First-principles data

Task: estimate the DFT-r2SCAN result for ScCu2AlGa2 in No. 66 (remark: doubtful: the cell and its end members may not have kept one structure).
Answer: alloy formation enthalpy from the P6/mmm parent compounds ScCu2Al3 and ScCu2Ga3 -14.12 meV/atom